Computed values

DFT-r2SCAN run on Hf₃N₈Si₃ (C2), +0.5% (001) biaxial strain finished: V/N = 12 Å3/atom
DFT (LDA) run on NiZn7 (Fm-3m), -1.2% biaxial strain in the (111) plane finished: DOS near EF (about ±0.2 eV) = 0.264 states/eV per atom
G0W0+BSE run on Zr3TiO8 (I-42m), +1.6% biaxial strain in the (001) plane finished: Eb (lowest direct exciton) = 0.469 eV, optical gap (lowest bright exciton) = 4.795 eV, refractive index at λ = 589 nm from the Bethe–Salpeter equation = 2.324
DFT-PBEsol run on AsBiMoTa (Imm2) finished: ΔHf = 0.2 eV atom⁻¹
MACE-MPA-0 (machine-learned potential) run on MgMn₂SSe₂ (Imm2), same cell size and shape as MgZn₂SSe₂ finished: B0 = 57 GPa
DFT-PBEsol run on AsSe₃Tl₃ (R3m), +1.5% [1-100] uniaxial strain finished: frequency of the lowest Γ-point optical mode (negative values denote imaginary frequencies) = 19.35 cm^-1
PET-MAD-S 1.6 (machine-learned potential) run on CuLaSb (P6₃/mmc) (remark: without LO-TO splitting) finished: highest-frequency Γ mode without LO–TO splitting = 156 cm^-1
DFT-HSE06 run on Li₇Pt₂ (P-31m) finished: ΔHf = -0.3 eV atom⁻¹
DFT-HSE06 run on LaMg₄Zn (Pmma) (remark: doubtful: it includes the strain energy of another functional's geometry) finished: ΔHf = -0.2 eV atom⁻¹
SevenNet-0 (machine-learned potential) run on NbRb₂S₄V (P-6m2) finished: frequency of the lowest Γ-point optical mode (negative values denote imaginary frequencies) = 47.83 cm^-1
r²SCAN+D3(BJ) run on TiTeSe2 (Pm) finished: V/N = 23 Å3/atom
PBEsol+SOC run on Cr5Ir (P4/mmm) finished: total magnetic moment per atom = 0.1 μB/atom
rMS-RPBEl run on Fe₂MnNi₇Pd₂ (Pmm2), +1.5% (001) biaxial strain finished: calculated energy band gap = 0.0 eV
TPSS run on BaCaS₄Sr₂ (Cmmm) finished: harmonic mean of the directional hole effective masses = 0.547 m_e
vdW-DF-cx run on GeO₈Pb₅ (P-1), biaxially strained by +2% in the (001) plane, cell otherwise fixed finished: calculated minimum direct band gap = 2.184 eV
DFT-HSE06 run on Rh5PtNi4 (P3m1), -3.6% uniaxial strain along [0001], other dimensions held (remark: doubtful: the cells may be in different spin or electronic states, so their differences needn't come from the stated change) finished: total magnetic moment per atom = 0.8 μB/atom
DFT-PBEsol run on Nb₃Pt₈V (Immm) finished: ΔHf = -0.6 eV atom⁻¹
RS-DDH run on S (P3₂21), +1.5% [0001] uniaxial strain finished: calculated minimum direct band gap = 3.737 eV
DFT-HSE06 run on BaAu4Bi4 (I4/m) finished: calculated energy band gap = 0.0 eV
PET-OMAD-S+D3(BJ) (machine-learned potential) run on C₁₆H₄F₆P₂Se₂ (P-1), under 1.5 GPa (remark: doubtful: it relaxed to a cell whose proportions differ from the given one's by over 8%) finished: V/N = 11 Å3/atom
PET-OMat-S (machine-learned potential) run on Ag₅HfMg₄ (P4/mmm) finished: C44 = 49.05 GPa, polycrystalline Poisson's ratio ν (Hill average) = 0.324, speed of sound (longitudinal, polycrystalline) = 3.858 km s⁻¹, transverse elastic wave velocity in the polycrystal = 1.968 km s⁻¹, Debye temperature (elastic) = 247.1 K
DFT (LDA) run on CaCoNiSn₂ (I-4m2) finished: element-resolved orbital moment for the most magnetic element = 0.061 Bohr magnetons, polycrystalline Poisson's ratio ν (Hill average) = 0.401, speed of sound (longitudinal, polycrystalline) = 4.034 km s⁻¹, transverse elastic wave velocity in the polycrystal = 1.643 km s⁻¹, Debye temperature (elastic) = 207.8 K
DFT-HSE06 run on K2BaIrO4 (I-4m2), -2% biaxial strain in the (001) plane finished: length of lattice vector a = 6.200 angstrom, c-axis length = 7.195 angstrom, density = 5.664 g/cm³, nearest-neighbor distance averaged over all atoms = 2.207 angstrom, minimum first-shell distance around Ba = 2.851 angstrom, longest Ba–neighbour distance in the first coordination sphere = 2.851 angstrom
DFT-HSE06 run on NaBiSn2O6 (C2/m) finished: me* = 0.57 m_e